First-principles data

- ClSbTeY2 (space group No. 160): DFT-HSE06 theoretical band gap 1.03 eV
- ZrWO4 (space group P21/c): DFT-r2SCAN V/N 11.5 A^3/atom
- LiGaAl2As2Se2 (space group Pmc21): DFT-r2SCAN mass per unit volume 3.95 g/cm^3, formation energy ΔEcp relative to the most competing phases 13 meV/atom, energy of cohesion 3.69 eV per atom
- CoMn2Zn (space group No. 44): DFT-r2SCAN V/N 13.0 A^3/atom
- HfFeSi3 (space group P63/mmc): DFT-r2SCAN theoretical band gap 0.00 eV
- Ba2Y2S5 (space group P21/m): DFT-r2SCAN mass per unit volume 4.05 g/cm^3, formation energy ΔEcp relative to the most competing phases 98 meV/atom, energy of cohesion 5.39 eV per atom
- Cd2Cu8Fe4O21Sb2Sc2 (space group No. 1): r2SCAN+U (remark: the magnetic order is undecided) highest magnetic moment on any atom 4.03 Bohr magnetons, magnetization 0.00 T, energy by which FM order is favored over the best competing order -132 meV per magnetic atom
- Fe2P4PdRu (space group No. 6): r2SCAN+rVV10 magnetic moment 0.00 Bohr magnetons per atom
- O4PtTi (space group No. 14), non-spin-polarized: DFT-r2SCAN mass per unit volume 7.94 g/cm^3, energy of cohesion 5.58 eV per atom
- GeP2 (space group No. 55): DFT-r2SCAN theoretical band gap 1.31 eV
- Fr2NaBiBr6 (space group Fm-3m): HSEsol theoretical min. direct gap 4.04 eV, mass per unit volume 5.18 g/cm^3, formation energy ΔEcp relative to the most competing phases 4 meV/atom
- Fe2La3Si4 (space group No. 38): DFT-r2SCAN V/N 20.9 A^3/atom
- CrHf3N5 (space group No. 12): DFT-r2SCAN V/N 11.2 A^3/atom
- Al3H4NiO8 (space group No. 31), double counting: following, kelvin: 600: PBEsol+DMFT at 600 K magnetic-ion contribution to the states at the poorer edge of that gap 46 %
- BaYO(BO3) (space group Pmma): DFT-r2SCAN magnetic moment 0.00 Bohr magnetons per atom
- ordered Rb0.5Li0.5NO3 (space group No. 7), (101) slab: DFT-r2SCAN surface energy 0.19 J m⁻²
- As4BiCd4Tl (space group No. 10), start: HSE06: G0W0@HSE06 with spin-orbit coupling energy margin of the topological classification (G0W0) 0.32 eV, E_inv (G0W0, negative for inverted bands) -0.63 eV, lasting inversion energy from one-shot GW -0.32 eV
- CrGa3N2Nb6 (space group No. 155): DFT-r2SCAN highest magnetic moment on any atom 2.77 Bohr magnetons, magnetization 0.00 T, absolute spin polarisation at the Fermi level 0.00 %, energy by which FM order is favored over the best competing order -29.3 meV per magnetic atom
- BaCe2O2N2 (space group R-3m): DFT-r2SCAN bulk modulus B 133 GPa
- ordered Sc0.2Ga0.8N (space group No. 31), non-spin-polarized: DFT-r2SCAN theoretical min. direct gap 1.59 eV
- P2Ru2Se (space group No. 12): r2SCAN+rVV10 formation energy per atom -0.37 eV per atom
- CaMg4Te5 (space group No. 139): r2SCAN+rVV10 (remark: the crystal is unstable) reaction energy for loss of solid Te 1.93 eV per Te atom
- PtSnO (space group P-1): r2SCAN+rVV10 V/N 15.1 A^3/atom
- O5RuSr2 (space group No. 129): DFT-r2SCAN highest magnetic moment on any atom 0.89 Bohr magnetons, magnetization 0.00 T, absolute spin polarisation at the Fermi level 0.00 %, energy by which FM order is favored over the best competing order -6 meV per magnetic atom
- O4OsSc (space group No. 18): DFT-r2SCAN bulk modulus B 213 GPa
- K3Sn4Tl2 (space group No. 71): DFT-r2SCAN V/N 36.7 A^3/atom
- I4P2S (space group No. 43): DFT-r2SCAN V/N 42.4 A^3/atom
- Mg2CdSeS2 (space group Cmc21): r2SCAN+rVV10 formation energy per atom -1.32 eV per atom
- Ca3HfO5 (space group No. 2): DFT-r2SCAN formation energy per atom -3.40 eV per atom
- MoSbO5 (space group R-3m): r2SCAN+rVV10 mass per unit volume 4.72 g/cm^3, formation energy ΔEcp relative to the most competing phases 259 meV/atom, energy of cohesion 4.90 eV per atom, DOS at the Fermi level 0.03 per eV per atom
- Th2IrCd (space group Fm-3m): DFT-r2SCAN formation energy per atom -0.31 eV per atom
- HgMnS2 (space group No. 122): DFT-r2SCAN formation energy per atom -0.66 eV per atom